Simulation summary

Compound & Space group & System & Method & Remark & Result \\
\hline
Ba2MgCdZn2Se6 & C2/m & -0.8% biaxial strain in the (010) plane & DFT (PBEsol) & - & ΔE vs. the undeformed cell 0.656 meV atom⁻¹; mean in-plane stress σ$_∥$ (positive = tensile) -0.528 GPa \\
ZrCaN$_2$ & R$\bar{3}$m, rhombohedral & under 12 GPa & WC & without LO-TO splitting & ω$_{max}$(Γ) 644 cm-1 \\
Al$_4$PAs$_2$Sb & I$\bar{4}$, tetragonal & - & PET-OMAD-S (machine-learned potential) & - & cell volume per atom 23.6 Å^3/atom \\
NaLi2Au3C6 & R32 & - & hybrid DFT (HSE06) & - & calculated bandgap energy 2.31 eV \\
Zr4Fe2Pt2Bi3Sb & C2 & - & PET-OMat-S (machine-learned potential) & - & E$_{form}$ -0.56 eV/atom \\
AgMo$_3$ & P2/m, monoclinic & - & PET-OMat-S (machine-learned potential) & - & bulk modulus 181 GPa \\
Sr$_2$IBr$_3$ & P$\bar{4}$m2, tetragonal & - & MACE-MPA-0 (machine-learned potential) & - & second-order elastic constant C$_{44}$ 0.44 GPa; ν$_{VRH}$ 0.409 \\
Ca2AlIn3O8 & Pm & - & DFT (PBEsol) & doubtful: the cell and its end members may not have kept one structure & alloy formation enthalpy from the P21/m parent compounds CaAl$_2$O$_4$ and CaIn$_2$O$_4$ 34.28 meV atom⁻¹ \\